DFT results

Within r2SCAN molecular dynamics, one impact of a neutral 25 eV Xe atom on Cl-modified Si(100) (10.2 Cl nm⁻² added to the bare p(2×2) buckled-dimer reconstruction) (normal incidence, aimed 0.1 Å from the highest Si atom, on a line passing 1.85 Å from an Cl 1.0 Å above the top and 0.10 Å from an Si at the top, slab at 0 K, depths below the host's highest atom, negative above it) (remark: one trajectory, not a mean) is found to have a kinetic energy carried by the projectile 1.3 fs into the trajectory of 25.02 eV, a kinetic energy carried by the projectile 11.6 fs into the trajectory of 24.93 eV, a kinetic energy carried by the projectile 22.3 fs into the trajectory of 24.21 eV, a kinetic energy carried by the projectile 33.5 fs into the trajectory of 21.13 eV, a kinetic energy carried by the projectile 46 fs into the trajectory of 13.50 eV and a kinetic energy carried by the projectile 51.9 fs into the trajectory of 9.01 eV.
One impact of a neutral 25 eV H atom on amorphous SiO2 with 4.1 Si-CH3 per nm² (θi = 0°, impact parameters 0.98 Å to H (1.2 Å above the top) and 1.54 Å to H (1.4 Å above the top), T = 0 K, depth zero at the host's topmost atom and positive inward) was studied in r2SCAN molecular dynamics (remark: one trajectory, not a mean; a learned potential made the glass), where its kinetic energy carried by the projectile 24.1 fs into the trajectory equals 23.49 eV.